First-principles data

the reaction SiBr* + H* → HBr* + Si* on Si-terminated tetragonal MoSi2(112)
functional: rev-vdW-DF2
d_TS(Si-Br), breaking bond: 3.24 Å
Br–H distance in the transition state, forming bond: 1.72 Å
magnitude of the imaginary frequency at the transition state in the rigid-slab approximation: 202 cm⁻¹
net QTAIM charge on the adsorbate in the transition state: -0.32 e
zero-point vibrational energy correction to the forward reaction barrier: -0.11 eV

uncovered (0001) face of ruthenium, C atom (bonded to O and W, and to 2 Ru of the surface) of intact adsorbed W(CO)6, coverage 0.99 per nm²
functional: PBEsol ΔSCF on r2SCAN+rVV10 geometries
remark: its lab check passed, but had no case like this; at best metastable, as a reacted form is lower
carbon 1s electron binding energy below the Fermi level after calibration against a single experimental peak: 285.54 eV

the reaction HCOOH* → HCOO* + H* on Mo(110) precovered with 7.1 F per nm², 1.12 nm² cell
functional: harmonic transition-state theory on optB88-vdW//rev-vdW-DF2
remark: the same calculation in rev-vdW-DF2 missed its lab check on clean surfaces' barriers; the layer rearranges into a higher form than its reference, and a lower one may exist; any barrier to entering the layer is left out; further bonds break past the saddle
log10 of the reactive sticking probability at 300 °C, assuming no blocking by the layer: 0.0

InGaZnO4 (amorphous, quench rate = 3 K/ps), O atom (bonded to 2 In and 1 Ga at 1.85 to 2.17 Å), defect-free, quenched sample 2
functional: LAK on r2SCAN geometries
remark: such values missed their lab check; a learned potential made the glass
C_Q(¹⁷O): 3.88 MHz

a free-standing (011) film of 5 cation layers cut from polar orthorhombic (Pmn21) HfO2, indexed on a 3.4 × 5.1 × 3.8 Å cell, at +1.5% biaxial strain, bare
functional: r2SCAN+rVV10
remark: not checked against measurements
mean cation–anion bond length in cation layer 1 (numbered from the positively polarized face): 2.124 Å
mean cation–anion bond length in cation layer 2 (numbered from the positively polarized face): 2.129 Å
mean cation–anion bond length in cation layer 3 (numbered from the positively polarized face): 2.131 Å
mean cation–anion bond length in cation layer 4 (numbered from the positively polarized face): 2.129 Å
mean cation–anion bond length in cation layer 5 (numbered from the positively polarized face): 2.124 Å

α-cristobalite SiO2(101) with 4.9 single silanols per nm², reaction O-Hf(C5H5)(NMe2)2* + iPrOH → O-Hf(C5H5)(NMe2)(OiPr)* + HNMe2 (co-reactant's ligand exchange; following O-H* + HfCp(NMe2)3 → O-Hf(C5H5)(NMe2)2* + HNMe2; the grafted Hf is bonded to one O of the surface), 1.63 nm² cell
functional: HSE06-D3(BJ)//r2SCAN+rVV10
remark: r2SCAN+rVV10 missed its lab check on barriers; a higher saddle may lie on the way; a lower path may exist; other bonds change too
barrier for the back reaction of the adsorbed products: 1.13 eV

an antiparallel bilayer of ZrSe2 sliding from AbC AcB to AbC BaC stacking, sites lettered from the bottom, anions in capitals
functional: optB86b-vdW
remark: not checked against measurements; sensitive to the choice of valence shells
shear domain wall energy (Frenkel-Kontorova model): 0.617 eV/nm
tensile-type domain boundary energy (Frenkel-Kontorova): 0.971 eV/nm
width of a tensile domain wall in the Frenkel–Kontorova model: 6.86 nm

the transition state of the gas-phase reaction Si(CH3)3(N(CH3)2) + Si(OCH3)(OSiH3)3 → Si(CH3)3(OCH3) + Si(OSiH3)3(N(CH3)2), singlet path; second reactant: a molecular model of a methoxy group; surface modeled: silica
functional: ωB97X-D3(BJ)
imaginary-mode wavenumber (magnitude): 62 cm⁻¹
net Hirshfeld charge on the first reactant moiety: 0.16 e

Cu2O(100) with 5.6×10¹⁴ cm⁻² bridging OH (copper native oxide model), reaction AlMe2(OiPr) → AlMe(OiPr)* + Me* (AlMe2(OiPr) = isopropoxodimethylaluminium), 1.43 nm² cell, gas at 10 Pa
functional: transition-state theory on optB88-vdW//r2SCAN+rVV10
remark: r2SCAN+rVV10 missed its lab check on sticking probabilities; includes a rearrangement of the surface; the product can fall back, so it assumes a further step that takes 1 s; with estimated vibrations
common logarithm of the net per-site reaction rate in s⁻¹ at 150 °C, competition from other reactions ignored: -1.1
common logarithm of the net per-site reaction rate in s⁻¹ at 250 °C, competition from other reactions ignored: -1.0
common logarithm of the net per-site reaction rate in s⁻¹ at 350 °C, competition from other reactions ignored: -3.0
common logarithm of the net per-site reaction rate in s⁻¹ at 450 °C, competition from other reactions ignored: -4.7

unsupported 12-cation-layer slab model of the (10-10) surface of α-Al2O3 (corundum, R-3c), indexed on a 4.8 × 4.8 × 13.0 Å cell, with 9 H2O taken up on each face per 62 Å² cell
functional: r2SCAN+rVV10
remark: not checked against measurements
average M–OH bond length for surface OH coordinated to 3 cations: 1.96 Å
mean net Bader charge of OH bridging 3 cations at the surface: -0.86 e
mean net charge (Bader) on surface H2O with no bonded cation neighbours: -0.01 e
mean d(M–H2O) for surface H2O bonded to 1 cation: 1.90 Å
mean net Bader charge of H2O attached to 1 cation at the surface: -0.08 e

AlMeCl2 adsorbed on bare Si(100), with buckled dimers (p(2×2)), coverage 0.85 per nm², reacted: split into AlCl2 (on Si) and CH3 (on Si), 1 Al-C bond opened
functional: rev-vdW-DF2//r2SCAN+rVV10
remark: the same calculation in r2SCAN+rVV10 missed its lab check; counts from the monomer, though the vapour can be largely dimers; other products may be lower
E_ads for reactive adsorption from the gas phase (negative if exothermic): -2.36 eV

hydrogenated amorphous silicon carbonitride (SiCN:H) with 39% H (modelled as Si36N22C28H54), one triplet O2 molecule, at one cell's bottleneck, in a ring of 12 Si, 5 C and 7 N atoms, centred 1.47 Å from the nearest atom of the undisturbed glass, closest contact O to H 2.00 Å, at the transition state
functional: r2SCAN+rVV10
remark: the glass is a bond-switching model; the search can miss sites where the gas takes an electron or reacts
overall charge on the molecule by Bader partitioning: -0.08 e
proportion of the isolated molecule's spin that remains localised on it: 0.96
intramolecular bond length: 1.227 Å
maximum atomic displacement of the glass: 1.03 Å
glass deformation energy E_def: 0.55 eV

gas-phase reaction GaMe2(iBu) → GaMe2 + iBu
functional: a collision-limit estimate on r2SCAN-D4//PBE0-D3(BJ)
remark: not checked against measurements
log10 of an upper bound on the high-pressure rate constant in s⁻¹ at 200 °C: -11.1
log10 of an upper bound on the high-pressure rate constant in s⁻¹ at 300 °C: -5.7
log10 of an upper bound on the high-pressure rate constant in s⁻¹ at 400 °C: -2.0

zinc-blende Si0.5Ge0.5 in F-43m, silicon vacancy defect, an ordered alloy, net spin 3 μB at charge -1 and 2 μB at charge -2
functional: DFT (r2SCAN)
remark: the spin is unsure; from an extrapolated curve; such barriers missed their lab check, and real ones can be far lower
classical barrier for hole capture at charge state -2 (configuration-coordinate diagram): 0.54 eV

reaction of adsorbed IrH(PF3)4 with adsorbed H to give adsorbed Ir(PF3)4 and H2 on silicon-terminated IrSi(011) (lattice constants b < a < c)
functional: optB88-vdW//rev-vdW-DF2
remark: the same calculation in rev-vdW-DF2 missed its lab check
barrier height from the separately adsorbed reactants: 0.99 eV

In-Ga-Zn oxide (amorphous, 2:1:1 metal atomic ratio), 12 O atoms (those within 4 Å of the defect) at interstitial H (charge -1; as H on metal; nearest metals Zn at 1.6 Å, In at 1.8 Å, In at 3.2 Å, In at 3.4 Å and Ga at 3.5 Å)
functional: DFT (r2SCAN)
remark: not checked against measurements; a learned potential made the glass; usually not the lowest form at this charge; includes a lasting rearrangement of the glass; without the cell's charged background, about 0.2 eV higher per unit of positive charge
average initial-state O 1s BE shift vs. the same atoms in the defect-free cell: -0.04 eV